| Compound | Symmetry | System | Theory | Remark | Result | measured |
|---|---|---|---|---|---|---|
| monoclinic AlB5N4P2 | Cm | - | rev-vdW-DF2 | doubtful | reciprocal of the direction-averaged inverse hole effective mass 0.449 m_e | - |
| PbSnO2 | - | sheet, +1% uniaxial strain in its plane, at right angles to a shortest lattice vector | MS2 | - | electron affinity χ 2.24 eV | - |
| rhombohedral LiBiO3 | R-3c | - | PBE | - | CBM effective mass 0.54 m_e | - |
| LaTiO3 | P3m1 | on the lattice of LaLuO3 | PBEsol | - | magnetization M 0.20 Bohr magnetons per atom | unstrained LaTiO3 (phase not stated): saturation moment per atom = 0.0014 μB (4.2 K, weak ferromagnet) |
| cubic GeO2 | Fm-3m | - | PBE | - | average nearest-neighbour interatomic distance 2.087 Å; cell length a 4.820 Å; minimum distance from Ge to any other atom 2.087 Å | - |
| tetragonal SmPd2Ga2 | I4/mmm | - | PBE | - | magnetization M 1.20 Bohr magnetons per atom | - |
| NaScZr2O6 | I-42m | - | BLYP | doubtful | CBM effective mass 2.29 m_e | - |
| orthorhombic AgNiCu2Al4 | Pmmm | - | r²SCAN | - | DOS near EF (about ±0.2 eV) 0.198 states/eV per atom | - |